MoTeSe/MoxW1−xSe2 (x = 0.25) vdW heterojunction / r²SCAN+rVV10 with HSE06 band edges / ΔEc (MoTeSe relative to Mo0.25W0.75Se2): -0.537 eV
PdSe2/WSeS vdW heterojunction / r²SCAN+rVV10 with HSE06 band edges / ΔEc (PdSe2 relative to WSeS): 0.277 eV